Simulation summary

According to SCAN, ordered PbS0.2Se0.8 (space group R3m) has a calculated energy band gap of 0.83 eV. According to vdW-DF2, FeCo2Ni4Zn (space group Pmm2) has an electronic density of states near the Fermi level (within about 0.2 eV) of 0.808 states/eV per atom, a spin polarisation of the electronic states near the Fermi level of -57.37 % and a maximum site-projected spin moment of 2.649 μ_B.